Computed values

Task: estimate the PET-OMat-S (machine-learned potential) result for Fe5Ni6Al (Immm).
Answer: ΔE$_f$ -0.2 eV per atom

Q: What does RPA@r2SCAN give for SnPt$_2$S$_3$Se$_3$ (P3m1, #156)?
A: The ΔE$_f$ is -0.4 eV per atom.

Task: estimate the r2SCAN-L result for BaMgAuSi$_2$ (I$\bar{4}$m2, #119).
Answer: ΔE$_f$ -0.4 eV per atom

Task: estimate the LDA result for CaHgPH (P63mc).
Answer: ΔE$_f$ -0.6 eV per atom

Task: estimate the r2SCAN-L result for WCu$_2$Zn (P4/mmm, #123).
Answer: ΔE$_f$ 0.1 eV per atom

Q: What does SevenNet-l3i5 (machine-learned potential) give for Hf$_2$ZrGeO$_8$ (C2/m, #12)?
A: The ΔE$_f$ is -2.9 eV per atom.

Q: What does RPA@r2SCAN give for TlInF$_6$ (R$\bar{3}$, #148)?
A: The ΔE$_f$ is -2.3 eV per atom.

Task: estimate the r2SCAN result for RuCoPtPd (Pmmm, #47) (remark: doubtful: it includes the strain energy of another functional's geometry).
Answer: ΔE$_f$ 0.1 eV per atom

Q: What does HSE06 give for LiLa2NbO6 (P21/c)?
A: The ΔE$_f$ is -3.2 eV per atom.

Task: estimate the MACE-MPA-0 (machine-learned potential) result for AgGaSe$_2$ (P3m1, #156).
Answer: ΔE$_f$ -0.3 eV per atom
In the lab, AgGaSe2 (I-42d) shows a formation enthalpy of -239.4 kJ/mol, or -0.6203 eV/atom (298 K, EMF).

Task: estimate the mBEEF result for Be$_4$ZnSe$_5$ (I$\bar{4}$m2, #119) (remark: doubtful: it includes the strain energy of another functional's geometry).
Answer: ΔE$_f$ -0.8 eV per atom

Task: estimate the PBEsol result for Ti$_4$CdC$_2$As (P$\bar{6}$m2, #187).
Answer: ΔE$_f$ -0.8 eV per atom

Task: estimate the PBEsol result for Zr$_6$WSb$_2$ (P$\bar{6}$2m, #189).
Answer: ΔE$_f$ -0.4 eV per atom

Q: What does HSE06 give for Na$_4$Y$_2$ScInS$_8$ (C2/m, #12) (remark: doubtful: it includes the strain energy of another functional's geometry)?
A: The ΔE$_f$ is -1.7 eV per atom.

Q: What does MACE-MPA-0 (machine-learned potential) give for YSc3InN5 (Imm2)?
A: The ΔE$_f$ is -1.4 eV per atom.

Q: What does r2SCAN give for WMoRuCu (Pmm2, #25)?
A: The ΔE$_f$ is 0.2 eV per atom.